First-principles data

Q: What does PBEsol give for the Si interstitial (Siᵢ) in zinc-blende boron phosphide (electrically neutral) (remark: from a small supercell, whose images affect the defect strongly)?
A: The nearest-neighbor Si–B distance is 1.90 angstrom, the radial force constant of the shortest Si–B pair is 15.4 eV/Å², the nearest-neighbor Si–P distance is 2.09 angstrom, the radial force constant of the shortest Si–P pair is 16.4 eV/Å², the distance from Si to each of its 2nd to 3rd closest B neighbors is 2.19 angstrom and the k_stretch(Si–B) for the 2nd–3rd closest B atoms to Si is 4.0 eV/Å².